DFT results

Crystal  Symmetry  Case  Method  Longitudinal wave speed cL in a polycrystal [km/s]  Shear sound speed (polycrystalline) [km/s]  Debye temperature ΘD from the average sound velocity [K]  experiment
rock-salt ZrN  Fm-3m  at 10 GPa  PET-OMAD-S (machine-learned potential)  7.894  4.380  646.5  ZrN (B1, Fm-3m) at ambient pressure: Debye temperature 515 K (calorimetric, computed per mole of metal atoms only, low-temperature specific heat)
rock-salt CaTe  -  -  PET-OMAD-S (machine-learned potential)  4.128  2.395  251.5  -